Calculated properties

At the optPBE-vdW level, hexagonal Sn₅GaMn₆Zr in No. 187 shows a density of states N(E) averaged over approximately E_F ± 0.4 eV of 0.643 states/eV per atom, an electron spin polarization in an energy window around E_F of -8.95 % and a maximum local spin moment of 2.344 μ_B. At the rMS-RPBEl level, rhombohedral Al₇Pd₂Y₃ in No. 166 (+2% strain along the [0001] axis, no transverse cell relaxation) shows a density of states N(E) averaged over approximately E_F ± 0.4 eV of 0.467 states/eV per atom, a strain energy E_s of 4.135 meV per atom and an applied uniaxial stress (σ > 0 for tension) of 3.543 GPa. At the MS0 level, trigonal TaTiZr₂S₈ in No. 164 shows a density of states N(E) averaged over approximately E_F ± 0.4 eV of 0.277 states/eV per atom. According to TM, NiPd in Pmma (at 9 GPa) has a density of states N(E) averaged over approximately E_F ± 0.4 eV of 1.403 states/eV per atom, an electron spin polarization in an energy window around E_F of -65.56 % and a maximum local spin moment of 0.786 μ_B. According to r2SCAN-L, InGa2Sb3N6 in Amm2 has a density of states N(E) averaged over approximately E_F ± 0.4 eV of 0.169 states/eV per atom. According to PBEsol+SOC, rhombohedral AmSb (americium monoantimonide) in No. 166 has a density of states N(E) averaged over approximately E_F ± 0.4 eV of 2.019 states/eV per atom, a maximum local spin moment of 5.950 μ_B and a magnitude of the largest atomic orbital magnetic moment of 1.079 μ_B. According to r2SCAN, rhombohedral Al₃Fe₈ in No. 166 (non-spin-polarized) has a density of states N(E) averaged over approximately E_F ± 0.4 eV of 1.723 states/eV per atom and a ΔE relative to the FM-initialized calculation of 838.3 meV per Fe atom. According to optB86b-vdW, hexagonal CrTiWC₃ in No. 187 (P-6m2 ordered phase, 14% dissimilar pairs) has a density of states N(E) averaged over approximately E_F ± 0.4 eV of 0.534 states/eV per atom, an electron spin polarization in an energy window around E_F of 10.72 % and a maximum local spin moment of 0.311 μ_B. At the vdW-DF3-opt2 level, trigonal Pt₂Hf₂SSe₇ in No. 156 shows a density of states N(E) averaged over approximately E_F ± 0.4 eV of 0.187 states/eV per atom. According to LDA, cubic InCuAuNi in No. 216 has a density of states N(E) averaged over approximately E_F ± 0.4 eV of 0.438 states/eV per atom. According to r2SCAN, NbSTe in Cm has a density of states N(E) averaged over approximately E_F ± 0.4 eV of 0.624 states/eV per atom. According to HSE06+D3(BJ), hexagonal NbSe₂ (niobium(IV) selenide) in No. 194 has a density of states N(E) averaged over approximately E_F ± 0.4 eV of 0.502 states/eV per atom. According to r2SCAN, Ti2Cr2CN3 in Cmm2 (+1% uniaxial strain along [001]) has a density of states N(E) averaged over approximately E_F ± 0.4 eV of 0.305 states/eV per atom, a maximum local spin moment of 2.584 μ_B, a strain energy E_s of 1.403 meV per atom and an applied uniaxial stress (σ > 0 for tension) of 4.946 GPa. According to r2SCAN, orthorhombic PdPtSi in No. 62 has a density of states N(E) averaged over approximately E_F ± 0.4 eV of 0.174 states/eV per atom. According to PBEsol, cubic AlCo₂Mn in No. 225 (remark: doubtful: the average over energy may be far from the value at the Fermi level itself, and can even change the other way) has a density of states N(E) averaged over approximately E_F ± 0.4 eV of 0.731 states/eV per atom. At the HSE06 level, TaRh in Pmma shows a density of states N(E) averaged over approximately E_F ± 0.4 eV of 0.641 states/eV per atom. According to N12, orthorhombic FeIr₃ in No. 63 (+2% biaxial (001) strain at constant perpendicular cell length) has a density of states N(E) averaged over approximately E_F ± 0.4 eV of 1.173 states/eV per atom and a maximum local spin moment of 2.342 μ_B. According to HSEsol, Hf2ZrW3N6 in P-62m has a density of states N(E) averaged over approximately E_F ± 0.4 eV of 0.107 states/eV per atom. At the HSE06 level, monoclinic SnIn₇Pt₄Rh₂ in No. 6 (uniaxial strain ∥ [100]: +1.6%) shows a density of states N(E) averaged over approximately E_F ± 0.4 eV of 0.404 states/eV per atom. At the WC level, monoclinic In₃Sc₆Cd₂Mg in No. 12 shows a density of states N(E) averaged over approximately E_F ± 0.4 eV of 0.808 states/eV per atom. At the LDA level, Ga2Sn4BiAs in Aem2 (+3.6% biaxial strain in the (001) plane) shows a density of states N(E) averaged over approximately E_F ± 0.4 eV of 0.196 states/eV per atom. At the TM level, monoclinic Mo₈W₂Nb in No. 12 (biaxial ε_∥ = -1.6%, (010) plane) shows a density of states N(E) averaged over approximately E_F ± 0.4 eV of 0.535 states/eV per atom. At the optB88-vdW level, Sr3Fe2CuO8 in Pmmm shows a density of states N(E) averaged over approximately E_F ± 0.4 eV of 0.275 states/eV per atom, an electron spin polarization in an energy window around E_F of -40.45 % and a maximum local spin moment of 2.838 μ_B. According to r2SCAN, Sr2CaIrSe6 in P21/c has a density of states N(E) averaged over approximately E_F ± 0.4 eV of 0.436 states/eV per atom.